DFT results

With GLLB-SC, we obtain for chalcopyrite ZnSiSb2 (remark: doubtful) a conduction-band effective mass of 0.15 m₀.
With r2SCAN meta-GGA, we obtain for La2Hf2O5Se2 (I4/mmm, #139) an a-axis lattice constant of 4.061 angstrom, a cell parameter along the c axis of 24.78 angstrom, a crystal density of 7.093 g/cm^3 and an average nearest-neighbour interatomic distance of 2.313 angstrom.
With r2SCAN meta-GGA, we obtain for In2Al2PAs3 (P3m1, #156) (under biaxial strain of +2.4% in the (10-10) plane, other dimensions fixed) a lowest Γ-point phonon frequency excluding acoustic modes (imaginary reported as negative) of 44.73 cm^-1.
With HSE06 hybrid DFT, we obtain for BaTaBiO6 (P312, #149) an elastic tensor component C33 of 85.91 GPa, an elastic tensor component C44 of 28.02 GPa, a Poisson's ratio (Voigt–Reuss–Hill average) of 0.319, a polycrystalline longitudinal sound velocity of 4.332 km s⁻¹, an isotropic aggregate VS of 2.234 km s⁻¹ and a ΘD (elastic) of 292.1 K.
Calculations on TaNbMo2P4 (Amm2) with DFT (PBEsol) yield a ΔHf of -0.9 eV atom⁻¹.
With HSE06+D3(BJ), we obtain for TaNbTiSnS8 (P-1, #2) a ΔHf of -1.1 eV atom⁻¹.
Calculations on Y3NbO7 (Cmcm, #63) with r2SCAN+D3(BJ)-ATM yield a hole effective mass (harmonic mean over directions) of 2.045 m₀.
With optB86b-vdW, we obtain for YZrPtPd (F-43m, #216) a density of electronic states g(E) within roughly 0.2 eV on either side of the Fermi level of 0.810 states/eV per atom and a mean magnitude of the group velocity on the Fermi surface of 4.325 10⁵ m/s.